A random atom in amorphous InGaZnO<sub>4</sub> quenched at 3 K/ps (no defects) was studied in LAK ΔSCF on r2SCAN geometries (remark: not checked against measurements; a learned potential made the glass), where its core-level O 1s binding-energy shift (relative to its element's mean in the defect-free film, mean over the 4 sites where it's bonded to 1 In, 1 Ga and 2 Zn) equals 0.30 eV, its core-level Zn 2p binding-energy shift (relative to its element's mean in the defect-free film, mean over 14 sites) equals 0.02 eV, its core-level Zn 2p binding-energy shift (relative to its element's mean in the defect-free film, lowest of 14 sites) equals -0.61 eV, its core-level Zn 2p binding-energy shift (relative to its element's mean in the defect-free film, highest of 14 sites) equals 0.39 eV, its scatter (1σ) of the core-level Zn 2p binding-energy shift (over 14 sites) equals 0.31 eV and its core-level Zn 2p binding-energy shift (relative to its element's mean in the defect-free film, mean over the 10 sites where it's bonded to 4 O) equals 0.09 eV. Within r2SCAN ΔSCF on r2SCAN+rVV10 geometries, an O atom (in C3H9OSi; bonded to Si, and to 2 Al and Ru of the surface) of reacted SiMe3(OMe) (split into C3H9OSi (on Al and Ru) and CH3 (on Al and Ru)) on bare RuAl(110) (coverage 1.00 per nm²) (remark: not checked against measurements; other products may be lower) is found to have a core-level O 1s binding-energy shift (relative to O bonded to C and Si in gaseous SiMe3(OMe), after adding the adsorbate-free surface's work function) of -1.51 eV, an initial-state part of the O 1s shift (relative to O bonded to C and Si in gaseous SiMe3(OMe), after adding the adsorbate-free surface's work function) of 1.93 eV and a final-state (screening) part of the O 1s shift (relative to O bonded to C and Si in gaseous SiMe3(OMe), after adding the adsorbate-free surface's work function) of -3.44 eV.